DFT results

When AcCuSeO6 (P312) is calculated with r²SCAN+rVV10 (remark: doubtful), the directionally averaged hole effective mass (harmonic mean) is 5.384 m0.